Simulation summary

Formula  Space group  System  Theory  Remark  Result  observed
In₂Ga₂BAs₅  R3m, #160  -  r²SCAN  -  lattice constant a 4.020 Å; lattice constant c 49.82 Å; density 5.391 g/cm³; mean distance to the nearest neighbour 2.383 Å; shortest distance between two atoms 2.051 Å  -
HfTi2N3  P-1  neutral Ti vacancy (site 2 of 2), 24-atom cell  GGA-PBEsol  -  density of states within about 0.4 eV of the Fermi level 0.351 states/eV per atom  -
Bi₃SbS₂Te₄  P1, #1  neutral Bi vacancy defect (next to 4 S and 2 Te), 30-atom supercell  LDA  -  computed widest gap near the Fermi level 0.276 eV; computed gap between filled and empty levels 0.000 eV  -
TaPt  -  slab model of the (110) surface, t_film ≈ 9 Å, surface ∥ parent {11-22}_hex, Pd replacing the outermost Pt  r²SCAN  -  density of states within about 0.2 eV of the Fermi level 0.728 states/eV per atom  -
ordered FeGa₀.₂Al₀.₈  P4/mmm, #123  -  PBEsol+DMFT  -  largest lasting moment of a d shell in the paramagnet 0.613 μB; largest instantaneous moment of a d shell 1.755 μB; mass enhancement of the quasiparticles 1.744  -
Ag₂CuInS₄  I-4, #82  -  LDA  -  computed band gap 0.00 eV  -
Cu₂MoSe₄  I-42m, #121  free-standing 2D crystal, 3L  r²SCAN+rVV10  -  electron affinity 4.41 eV  -
RuIrO₄  Cmmm, #65  neutral Ru antisite on the Ir site, 24-atom supercell, referenced to the pure elements  MACE-MPA-0 (machine-learned potential)  -  defect formation energy -0.66 eV  -
Ti₂WCo₃Ge₃(0 1 0)  Amm2, #38  slab thickness = 5.2 Å  PBEsol+DMFT  -  largest lasting moment of a d shell in the paramagnet 0.485 μB; largest instantaneous moment of a d shell 1.634 μB; mass enhancement of the quasiparticles 1.637  -
PdAu4Al  Amm2  (010) surface, 4.0 Å film  HSE  doubtful  density of states within about 0.2 eV of the Fermi level 0.362 states/eV per atom  -
Ti₂CN  P-1, #2  P atom occupying a C lattice site (site 1 of 2), sublattice concentration 1/6  MACE-MPA-0 (machine-learned potential)  -  substitution energy 1.29 eV  -
Ti₂SiAs₃  P-4m2, #115  Hf atom occupying a Ti lattice site, sublattice concentration 1/8  HSE12s  -  density of states within about 0.4 eV of the Fermi level 0.270 states/eV per atom  -
VCr₂Pt₈(0 0 1)  Immm, #71  slab thickness = 5.8 Å  r²SCAN  -  net moment 0.75 μB/atom  -
K₂PbO₃  Cmc2₁, #36  -  HSE  -  computed widest gap near the Fermi level 2.788 eV; computed gap between filled and empty levels 2.788 eV  -
ordered Cd₀.₂₅Hg₀.₂₅Zn₀.₅S  I-4, #82  -  GGA-PBEsol  -  bulk modulus 69 GPa  -
RbMnCl₃  P4/mbm, #127  -  r²SCAN  not the ground state  energy of formation -1.90 eV/atom  RbMnCl3 (hexagonal, hexagonal BaTiO3 type, P63/mmc): formation enthalpy = -224.7 kcal/mol (298 K, solution calorimetry)